B3LYP-D4/C-PCM gives the aqueous cleavage of the Si-N bond of Si(SiH3)(NH2)2-NHSiH3 (a cluster model of silicon-rich nitride) by H3PO4 (3 further explicit waters, etchant at 1 mol/L, associative path) (remark: this method missed its lab check; probably overstates the barrier, as another protonated group would leave first; ωB97M-V's Si-N barriers are far below those from measured etch rates) a free energy difference at 25 °C between the two points that fix the ωB97M-V barrier (upper minus lower) of 61.3 kJ mol⁻¹.
B3LYP-D4/C-PCM predicts that the aqueous cleavage of the Ge-O bond of Ge(GeH3)3-OGeH3 (a cluster model of germanium's native oxide) by OH⁻ (3 further explicit waters, etchant at 1 mol/L, associative path) (remark: this method missed its lab check; rough, as its top isn't a saddle) has a free energy difference at 25 °C between the two points that fix the ωB97M-V barrier (upper minus lower) of 45.5 kJ mol⁻¹.
B3LYP-D4/C-PCM gives H3PO4-induced Si–N bond breaking in water at the SiH-NH vertex of a Si4(NH)6 cage that represents silicon nitride and carries H at its remaining vertices (3 further explicit waters, etchant at 1 mol/L, direct path with no adduct) (remark: this method missed its lab check; ωB97M-V's Si-N barriers are far below those from measured etch rates) a free energy difference at 25 °C between the two points that fix the ωB97M-V barrier (upper minus lower) of 19.8 kJ mol⁻¹.
B3LYP-D4/C-PCM gives the aqueous cleavage of the B-O bond of [B(OH)3-OSiH3]⁻ (a cluster model of borosilicate glass) by acid hydrolysis with H3O⁺ (3 further explicit waters, etchant at 1 mol/L, dissociative path) (remark: this method missed its lab check) a free energy difference at 25 °C between the two points that fix the ωB97M-V barrier (upper minus lower) of 37.9 kJ mol⁻¹.
B3LYP-D4/C-PCM predicts that Si-N hydrolysis in Si(NH2)3-NH2 (SiN cluster model, aqueous, F⁻-assisted) (3 further explicit waters, etchant at 1 mol/L, associative path) (remark: this method missed its lab check; ωB97M-V's Si-N barriers are far below those from measured etch rates) has a free energy difference at 25 °C between the two points that fix the ωB97M-V barrier (upper minus lower) of 89.1 kJ mol⁻¹.
B3LYP-D4/C-PCM gives the rupture of the Si–Cl bond in SiCl2(OH)-Cl on reaction with F⁻ in aqueous medium (3 further explicit waters, etchant at 1 mol/L, associative path) (remark: this method missed its lab check) a free energy difference at 25 °C between the two points that fix the ωB97M-V barrier (upper minus lower) of 46.0 kJ mol⁻¹.
B3LYP-D4/C-PCM gives aqueous H2O2/H3O⁺ oxidation of the Si-Ge bond in the SiGe model cluster Si(GeH3)(OH)2-GeH3 (3 further explicit waters, etchant at 1 mol/L, its parts already together, multistep oxidation) (remark: this method missed its lab check; ωB97M-V's barriers for Ge and SiGe are far above those from measured etch rates) a free energy difference at 25 °C between the two points that fix the ωB97M-V barrier (upper minus lower) of 63.6 kJ mol⁻¹.
B3LYP-D4/C-PCM predicts that Ge–H bond cleavage in the germanium cluster model GeH(GeH3)2-H by OH⁻ in aqueous solution (2 further explicit waters, etchant at 1 mol/L, associative path) (remark: this method missed its lab check; rough, as its top isn't a saddle; ωB97M-V's barriers for Ge and SiGe are far above those from measured etch rates) has a free energy difference at 25 °C between the two points that fix the ωB97M-V barrier (upper minus lower) of 127.5 kJ mol⁻¹.
B3LYP-D4/C-PCM gives the attack of aqueous HF2⁻ on the SiGe cluster model GeH(SiH3)2-GeH3 with cleavage of the Ge–Ge bond (3 further explicit waters, etchant at 1 mol/L, direct path with no adduct) (remark: this method missed its lab check; ωB97M-V's barriers for Ge and SiGe are far above those from measured etch rates) a free energy difference at 25 °C between the two points that fix the ωB97M-V barrier (upper minus lower) of 176.1 kJ mol⁻¹.
B3LYP-D4/C-PCM predicts that acidic Sn–O hydrolysis (cluster: Sn(OH)3-OSn(OH)3, model for: SnO2, etchant: aq. H3O⁺) (1 further explicit water, etchant at 1 mol/L, hydrolysis) (remark: this method missed its lab check; the metal has fewer neighbors than in many solids, so may react far more easily than its film; the metal may hold too few waters; with so few waters the separated reactants lie too high, so the etchant seems too reactive; ωB97M-V's barriers on metals are below measured ones; forms with a further bridge, which can be much lower, were left out) has a free energy difference at 25 °C between the two points that fix the ωB97M-V barrier (upper minus lower) of 33.8 kJ mol⁻¹.
B3LYP-D4/C-PCM gives the aqueous oxidation of the Si-Si bond of Si(GeH3)2(OH)-SiH3 (a cluster model of SiGe) by H2O2 (3 further explicit waters, etchant at 1 mol/L, multistep oxidation) (remark: this method missed its lab check) a free energy difference at 25 °C between the two points that fix the ωB97M-V barrier (upper minus lower) of 102.3 kJ mol⁻¹.
B3LYP-D4/C-PCM predicts that acidic Hf–O hydrolysis (cluster: Hf(OH)3-OHf(OH)3, model for: HfO2, etchant: aq. H3O⁺) (3 further explicit waters, etchant at 1 mol/L, hydrolysis) (remark: this method missed its lab check; the metal has fewer neighbors than in many solids, so may react far more easily than its film; the metal may hold too few waters; ωB97M-V's barriers on metals are below measured ones; forms with a further bridge, which can be much lower, were left out) has a free energy difference at 25 °C between the two points that fix the ωB97M-V barrier (upper minus lower) of 55.7 kJ mol⁻¹.
B3LYP-D4/C-PCM predicts that the aqueous cleavage of the In-O bond of In(OH)2(H2O)-OSn(OH)3 (a cluster model of an oxide of In, Ga, Zn or Sn, such as IGZO or ITO) by HCl (3 further explicit waters, etchant at 1 mol/L, its parts already together, a path on which the metal first binds the new group) (remark: this method missed its lab check; the metal has fewer neighbors than in many solids, so may react far more easily than its film; the metal may hold too few waters; ωB97M-V's barriers on metals are below measured ones; forms with a further bridge, which can be much lower, were left out) has a free energy difference at 25 °C between the two points that fix the ωB97M-V barrier (upper minus lower) of 43.6 kJ mol⁻¹.
B3LYP-D4/C-PCM predicts that Si-F acid hydrolysis of Si(SiH3)3-F with H3O⁺ (halogen-etched Si cluster model, aqueous) (no further explicit waters, etchant at 1 mol/L, direct path with no adduct) (remark: this method missed its lab check; with so few waters the separated reactants lie too high, so the etchant seems too reactive) has a free energy difference at 25 °C between the two points that fix the ωB97M-V barrier (upper minus lower) of 165.5 kJ mol⁻¹.
B3LYP-D4/C-PCM gives aqueous-phase scission of the tin–oxygen bond in Sn(OH)3-OSn(OH)3 (a molecular model for SnO2) by HBr (3 further explicit waters, etchant at 1 mol/L, its parts already together, a path on which the metal first binds the new group) (remark: this method missed its lab check; the metal has fewer neighbors than in many solids, so may react far more easily than its film; the metal may hold too few waters; ωB97M-V's barriers on metals are below measured ones; forms with a further bridge, which can be much lower, were left out) a free energy difference at 25 °C between the two points that fix the ωB97M-V barrier (upper minus lower) of 46.3 kJ mol⁻¹.
B3LYP-D4/C-PCM gives the Si–O cleavage reaction Si(CH3)(OH)2–OSiH3 + F⁻ + NH4⁺ in water (cluster model of low-k OSG) (3 further explicit waters, etchant at 1 mol/L, its parts already together, associative path) (remark: this method missed its lab check) a free energy difference at 25 °C between the two points that fix the ωB97M-V barrier (upper minus lower) of 77.1 kJ mol⁻¹.